Simulation summary

With rev-vdW-DF2, we obtain for monolayer SnS2 on a polar monolayer of α-In2Se3-type In2Te3 (2×2 on √3×√3 cells, rotated by 30°, the polar layer strained to fit, the polar layer's dipole towards SnS2, which lies on its fourfold side) (remark: not checked against measurements; rough, as the gap is nearly or fully closed) a vacuum-aligned VBM (upper-side vacuum) of -5.456 eV and an E<sub>C</sub> − E<sub>vac</sub>,top of -5.536 eV.
Calculations on an α-In2Se3-type monolayer of Al2SeTe2 (Se-Al-Te-Al-Te from the bottom) (the polar form is the one with its fourfold metal below, in the reversed form with its fourfold metal above, on the polar form's lattice) with r2SCAN meta-GGA (remark: not checked against measurements) yield a vacuum-aligned VBM (upper-side vacuum) of -4.362 eV and an E<sub>C</sub> − E<sub>vac</sub>,top of -3.061 eV.
With optB86b-vdW, we obtain for a P-stacked heterobilayer of GaSe-structured AlSe over HfSe<sub>2</sub> with the AbC BccB stacking sequence (stacking listed bottom to top, anions in uppercase, layers strained to a common in-plane lattice constant) (remark: not checked against measurements) a vacuum-aligned VBM (upper-side vacuum) of -5.619 eV and an E<sub>C</sub> − E<sub>vac</sub>,top of -5.100 eV.
With r2SCAN+rVV10, we obtain for a 3-layer stack of α-In2Se3-type In2S3 (fourfold side up) in AcBbA BaCcB CbAaC stacking (stacking sequence read from the bottom up, capital letters denote anions) (remark: not checked against measurements; rough, as the gap is nearly or fully closed) a valence band maximum at 0.29 of the way from Γ to M relative to the upper vacuum level of -3.938 eV, a layer-projected weight of the valence band maximum (VBM) on layer 1 from the bottom of 100 %, a layer-projected weight of the valence band maximum (VBM) on layer 2 from the bottom of 0.00 %, a layer-projected weight of the valence band maximum (VBM) on layer 3 from the bottom of 0.00 %, an E<sub>CBM</sub>(Γ) − E<sub>vac</sub> (top side) of -3.975 eV and a layer-projected weight of the conduction band minimum (CBM) on layer 1 from the bottom of 100 %.
Calculations on a bilayer of GaSe-type Ga2SSe (S-Ga-Ga-Se from the bottom) on GaSe in AbbA CbbC stacking (sites lettered from the bottom, anions in capitals, strained to a common lattice) with optB86b-vdW (remark: not checked against measurements) yield a vacuum-aligned VBM (upper-side vacuum) of -5.543 eV and an E<sub>C</sub> − E<sub>vac</sub>,top of -4.100 eV.